Within rev-vdW-DF2, NH2 adsorbed at Ir(111) with 2.5 nm⁻² of pre-adsorbed Me-amd (1.61 nm² cell, Me-amd: N,N'-dimethylacetamidinate) is found to have a shortest bond from adsorbate N to surface Ir of 2.11 Å and a N-H bond length within the adsorbate of 1.02 Å.